DFT results

LAK on r2SCAN geometries run on amorphous In-Ga-Zn oxide (In:Ga:Zn = 1:3:6), Ga atom (bonded to 5 O; to 4 O without the defect; 2.49 Å from the defect) at interstitial H (charge -1; as a hydroxyl; nearest metals Zn at 2.5 Å, Ga at 2.5 Å, In at 2.6 Å, Zn at 2.6 Å and Zn at 2.9 Å) (remark: such values missed their lab check; a learned potential made the glass; metals trap two of the electrons, and in HSE06 such forms are almost never as stable as charge +1; includes a lasting rearrangement of the glass) finished: ⁷¹Ga QCC (C_Q) = 6.2 MHz
r2SCAN-D4//ωB97X-D3(BJ) run on gas-phase ion-pair dissociation e⁻ + AsOI → AsI⁺ + O⁻ + e⁻ (remark: not checked against measurements) finished: thermochemical threshold at 0 K = 12.04 eV
LAK + defect scattering theory run on CoSi₂ (space group Fm3̄m), B incorporated on the Si sublattice (B_Si) (remark: not checked against measurements) finished: specific residual resistivity (dilute limit) = 20.8 μΩ cm per at.%
harmonic transition-state theory on optB88-vdW//rev-vdW-DF2 run on CH₃OH(ads) → CH₃(ads) + OH(ads) on Al₃Ti(110) with Al termination (remark: the same calculation in rev-vdW-DF2 missed its lab check on barriers) finished: log10 of the forward rate constant in s⁻¹ at 200 °C = 3.0, log10 of the forward rate constant in s⁻¹ at 300 °C = 4.9, log10 of the forward rate constant in s⁻¹ at 400 °C = 6.2, lg(k_rev/s⁻¹) at 300 °C, site-normalised, unit coverages = -8.2, log10 of the reactive sticking probability at 300 °C = -5.4